Simulation summary

Ca1 Mg7 O14 V6 (R3̄) was studied in r²SCAN+U, where its shear modulus equals 118 GPa and its Young's modulus equals 286 GPa.
Ni2 O4 Zr1 (P1) was studied in r²SCAN+U, where its computed least direct gap equals 3.41 eV.
The (101̄0) facet of Ni2 Sb1 Te1 (P6̄m2) (without spin polarization) was studied in r2SCAN, where its surface energy equals 0.63 J/m2.
Cu5RuO4 (P2/m) was studied in r2SCAN (remark: the magnetic order is undecided), where its net magnetic moment equals 0.00 μB/atom.
Within r²SCAN+rVV10, Ag1 Sc1 Sr1 Te3 (Cmcm) is found to have a volume of 28.8 Å³/atom.
barium rhodate (BaRhO₃) (Pnma) was studied in PBEsol, where its shear modulus equals 34 GPa and its Young's modulus equals 89 GPa.
Within r2SCAN, the (102) facet of Ba4 Hf2 Mn2 O11 (P4₂/mmc) (remark: may be polar) is found to have a surface energy of 1.21 J/m2.
Mo1 P5 Pt3 (P3̄) was studied in r²SCAN+rVV10, where its formation energy equals -0.44 eV/atom.